Simulation summary

* tetragonal CsNbTe4Tl2 [I-42m, No. 121], (001)-oriented surface, 13.5 Å film: DFT (r2SCAN) E_vac − E_CBM 3.62 eV
* monoclinic Ca2EuPb3Sn [C2/c, No. 15]: hybrid DFT (HSE06) magnetic moment 1.01 μ_B/atom
* rhombohedral BiKSeTe [R3m, No. 160], (11-20)-oriented surface, 4.4 Å film: hybrid DFT (HSE06) E_vac − E_CBM 2.41 eV
* TiVRuSn [F-43m]: MACE-MPA-0 (machine-learned potential) (remark: without LO-TO splitting) maximum zone-center phonon frequency (no LO-TO splitting) 240 cm^-1
* orthorhombic Pb7S5SeTe [Imm2, No. 44], neutral Pb vacancy defect (Vac_Pb) (site 2 of 7), 28-atom cell, from the pure elements: DFT (LDA) formation energy 2.14 eV
* Ti2Mo2Rh [I4/mmm], Hf substituting for Mo, 1 in 10: DFT-PBEsol DOS near EF (about ±0.4 eV) 0.601 states/eV per atom
* Mn2Fe3 [C2/m]: DFT (LDA) magnetic moment 1.67 μ_B/atom
* V2AlN [R-3m], neutral V-on-Al antisite, 28-atom cell, from the pure elements: vdW-DF2 (remark: doubtful: it includes the strain energy of another functional's geometry) formation energy -0.47 eV
* Mg5La2Y [I4/mmm], (110) surface, 12.9 Å film: r2SCAN+SOC vacuum work function 3.29 eV
* triclinic CdSe3Sn5Te3 [P1, No. 1]: DFT (r2SCAN) density 6.026 g/cm³, average nearest-neighbor distance 2.833 Å, a 7.513 Å, unit-cell parameter b 7.529 Å, unit-cell edge length c 7.930 Å, mean interatomic distance between selenium and its 6 nearest neighbouring atoms 3.086 Å
* trigonal Mg2NiO3 [P-3m1, No. 164], (11-20)-oriented surface, 7.5 Å film: DFT-PBEsol surface formation energy 2.12 J m-2
* orthorhombic Al6NbTi5 [Immm, No. 71], (001)-oriented surface, 5.9 Å film: HSEsol vacuum work function 4.20 eV
* monoclinic CGe7Si4Sn4 [Cm, No. 8]: AM05 computed occupied-unoccupied gap 0.000 eV
* rhombohedral H4La2Po [R-3m, No. 166], Sb-for-Po substitution (Sb_Po), 1 in 4: hybrid DFT (HSE06) computed widest DOS gap near the Fermi level EF 1.435 eV, computed occupied-unoccupied gap 0.000 eV
* orthorhombic NiPt2Si3Ti3 [Imm2, No. 44], neutral Si vacancy defect (Vac_Si) (next to 2 Ni, 2 Pt and 6 Ti), 36-atom cell: hybrid DFT (HSE06) (remark: doubtful: a missing or small moment may come from starting with too little spin, or none) computed occupied-unoccupied gap 0.000 eV
* monoclinic InPt2Y [P2_1/m, No. 11], (010)-oriented surface, 4.4 Å film: DFT-PBEsol vacuum work function 3.90 eV
* orthorhombic Pd3Se2 [Cmcm, No. 63]: HISS DOS near EF (about ±0.4 eV) 0.428 states/eV per atom
* MgAl2GeN4 [I-42m], (100) surface, 6.8 Å film: DFT-PBEsol vacuum work function 5.90 eV
* tetragonal AgAl7Ca2 [P4mm, No. 99], neutral C at an interstitial site (C_i), 40-atom cell: hybrid DFT (HSE06) DOS near EF (about ±0.4 eV) 0.262 states/eV per atom
* tetragonal Al2Ru5Ta2Ti [P4/mmm, No. 123], (101)-oriented surface, 12.1 Å film: rev-vdW-DF2 DOS near EF (about ±0.2 eV) 0.552 states/eV per atom
* beta-ditantalum nitride: optB88-vdW DOS near EF (about ±0.4 eV) 0.382 states/eV per atom
* orthorhombic SSeTeZn3 [Imm2, No. 44], neutral Se vacancy defect (Vac_Se), 30-atom cell: sX-LDA computed widest DOS gap near the Fermi level EF 1.867 eV, computed occupied-unoccupied gap 1.867 eV
* Sr2AgGa [Amm2], (010) surface, 4.5 Å film: BLYP vacuum work function 0.76 eV
* hexagonal CaMg6Zn6 [P6/mmm, No. 191], (10-11)-oriented surface, 12.6 Å film: DFT (r2SCAN) vacuum work function 3.85 eV
* Y3Sc2GaSe6 [Cm]: DFT (r2SCAN) DOS near EF (about ±0.4 eV) 0.467 states/eV per atom, polycrystalline shear modulus in the Voigt-Reuss-Hill approximation 41.21 GPa, isotropic Young's modulus in the Voigt–Reuss–Hill (VRH) scheme 102.5 GPa, YScSe2–YGaSe2 mixing energy (R3m endmembers as reference) 18.89 meV/atom, Voigt-Reuss-Hill Poisson ratio ν_VRH 0.244, aggregate compressional wave velocity VP 4.751 km/s
* orthorhombic AlSe2Y3 [Immm, No. 71], (001)-oriented surface, 19.0 Å film: HSE12s computed energy gap 0.00 eV
* orthorhombic Au2K2Te4Zr [C222, No. 21]: DFT (r2SCAN) atomic volume 33.0 Å^3/atom
* Sc5CN4 [I4/m], neutral N vacancy, 30-atom cell, from the pure elements: DFT (r2SCAN) (remark: doubtful) formation energy 1.93 eV
* rhombohedral Fe7V6 [R-3m, No. 166], (10-11)-oriented surface, 11.8 Å film: DFT (r2SCAN) (remark: doubtful) vacuum work function 4.01 eV
* tetragonal ordered InP0.25As0.25Sb0.5 [I-42m, No. 121]: PBE0 computed widest DOS gap near the Fermi level EF 0.873 eV, computed occupied-unoccupied gap 0.873 eV
* CaCoSb2 [P4/nmm], Mn substituting for Co, 1 in 8: PET-OMat-S (machine-learned potential) substitutional energy 0.31 eV
* Sc2AsSb [P63/mmc], neutral Sb vacancy, 32-atom cell, from the pure elements: PET-MAD-S 1.6 (machine-learned potential) formation energy 2.76 eV